Calculated properties

Formula & Case & Method & Remark & ⁷¹Ga quadrupole coupling C_Q (eQV_zz/h) [MHz] & Electric-field-gradient (EFG) asymmetry η \\
\hline
low-density amorphous InGaZnO₄ (5.24 g/cm³) & Ga atom (bonded to 4 O at 1.82 to 1.89 Å) (the lower in coupling of 2 such), defect-free, quenched sample 4 & DFT (r2SCAN) & such values missed their lab check; a learned potential made the glass & 12.5 & 0.57 \\